First-principles data

| Crystal | Space group | Case | Theory | Remark | Result |
|---|---|---|---|---|---|
| HfZrO4 | Pc | Si on the Hf site (SiHf), polar orthorhombic phase, Hf and Zr in alternate (001) planes, charge -1, C1 symmetry, local vibrational mode: the only one, mainly a stretch of O-Si | RPBE at r2SCAN's lattice | its lab check passed, but had no case like this | harmonic frequency ω 784 cm^-1 |
| a shorted capacitor of wurtzite Al0.67Sc0.33N (0001) between Ti-ended TiN(111) electrodes | - | 8 cation planes thick, ordered alloy with zigzag chains of the rarer cation, rock-salt TiN strained to fit the film, abrupt single-domain model, polarized from bottom to top, with one N vacancy in the layer of cation plane 4 from the bottom, one per 55 Å², neutral cell, planes counted from the interface that the polarization points away from | r2SCAN+rVV10 | not checked against measurements; the electrode is strained by up to 5.6% | Bader charge averaged over the cations in cation plane 7 2.22 e; Bader charge averaged over the cations in cation plane 8 1.72 e |
| surface reaction Al(CH3CH(CH2)CH3)Cl2(ads) → AlCl2(ads) + CH3CH(CH2)CH3(ads) on RuAl(110), Al/Ru-terminated | - | - | harmonic transition-state theory on RPBE//rev-vdW-DF2 | - | log10 of the forward rate constant in s⁻¹ at 200 °C 8.2; log10 of the forward rate constant in s⁻¹ at 300 °C 9.1; log10 of the forward rate constant in s⁻¹ at 400 °C 9.7; 300 °C reverse rate constant per site at unit coverages, log10(k/s⁻¹) 9.0; log10 γ at 300 °C, γ = reaction probability per gas-surface collision -1.2 |
| non-crystalline In-Ga oxide of metal composition In:Ga = 1:2 | - | O atom (bonded to 1 In and 2 Ga; 3.40 Å from the defect) at an O vacancy holding one H (charge -1; as H on metal; the missing O was bonded to 1 In and 2 Ga; nearest metals Ga at 1.6 Å, In at 1.7 Å, Ga at 2.1 Å, Ga at 3.2 Å and Ga at 3.8 Å) | r²SCAN | not checked against measurements; a learned potential made the glass; metals trap two of the electrons, and in HSE06 such forms are almost never as stable as charge +1; without the cell's charged background, about 0.2 eV higher per unit of positive charge; with the core hole its sign may differ | initial-state chemical shift of the O 1s binding energy from its mean in the defect-free film 0.07 eV; initial-state contribution to the O 1s binding energy shift, referenced to the same atom with no defect present -0.19 eV |
| α-cristobalite SiO2(101) slab with 4.9 single Si–OH groups per square nanometer of surface | - | reaction O-BCl(OH)* + H2O → O-B(OH)2* + HCl (co-reactant's ligand exchange; following O-H* + BCl3 → O-BCl2* + HCl and then O-BCl2* + H2O → O-BCl(OH)* + HCl; the grafted B is bonded to one O of the surface), 1.63 nm² cell | r2SCAN+rVV10 | this method missed its lab check on barriers | energy barrier relative to the adsorbed reactants 0.43 eV; transition state energy ETS referenced to the non-interacting reactants -0.32 eV; transition-state energy relative to the adsorbed products 0.58 eV; overall barrier height including desorption, max(Ej − Ei) over all states i and later states j 0.48 eV |
| trisilylamine adsorbed on bare bixbyite Y2O3(111) | - | coverage 0.52 per nm², reacted: split into Si2NH6 (on Y) and SiH3 (on O), 1 Si-N bond opened | rev-vdW-DF2//r2SCAN+rVV10 | not checked against measurements; other products may be lower | ΔE_ads, reactive, from the gas phase (exothermic < 0) -2.38 eV |
| HI adsorbed on Ir(111) with an Cl precoverage of 7.8 nm⁻² | - | 1.03 nm² cell | RPBE//rev-vdW-DF2 | the same calculation in rev-vdW-DF2 missed its lab check on clean surfaces; the layer rearranges into a higher form than its reference, and a lower one may exist; an adsorbed state may be short-lived; the search may have missed a lower arrangement of the layer | adsorption energy difference from the bare surface (positive if weaker) 0.69 eV |
| Sc at the Cu/TiN coincidence phase boundary with (111) planes facing each other and N-terminated TiN | - | one solute atom per 0.66 nm², matched at 4:3 surface cells, rotated by 30°, TiN strained by -2.4% and -2.4% | GGA-PBEsol | the same calculation in r2SCAN missed its lab check; an idealized interface, with no sites tried inside the TiN; the two sides sheared, so it depends on the coverage | Rice-Wang strengthening energy per solute atom (positive = strengthening, negative = embrittling), solute remaining on the Cu surface 1.95 eV |
| zincblende GaP | F-43m | Ag on the Ga site (AgGa), net spin 1 μB at charge -1 and 0 μB at charge -2 | HSE | - | (-/2-) defect level above the top of the valence band 0.84 eV; (-/2-) defect level below the bottom of the conduction band 1.42 eV |
| cubic GaAs | F-43m | Sn_Ga at the As core of the vacancy-type Frank partial, Burgers vector 1/3⟨111⟩, line along ⟨110⟩, fault plane (111), lowest core structure found, one defect per 16.0 Å of line | HSE06 on r2SCAN geometries | not checked against measurements | equilibrium charge state q at the dislocation core for EF = E_VBM + Eg/2 1 e; most stable charge state in the bulk with the Fermi level at mid-gap 1 e |
| Rh(CH2CHCH2)3 adsorbed on the Rh(211) surface precovered with 2.2 × 10^14 CH2CHCH2/cm² | - | 1.78 nm² cell | rev-vdW-DF2 | this method missed its lab check on clean surfaces; an adsorbed state may be short-lived; it may split as it lands | adsorption energy difference from the bare surface (positive if weaker) 2.14 eV |
| 4H-SiC | P6_3mc | S–Mg complex (SC–MgSi), 4H polytype, charge 0, C3v symmetry, atom: the defect's Mg, with 4 C and 1 S as neighbours | r²SCAN | - | highest local vibrational mode (LVM) frequency with only this atom allowed to move 458 cm^-1; Einstein-oscillator wavenumber ν̃_E for one atom vibrating along its second-stiffest axis in an otherwise rigid lattice 458 cm^-1; single-atom vibrational frequency in the softest direction with all other atoms frozen 356 cm^-1 |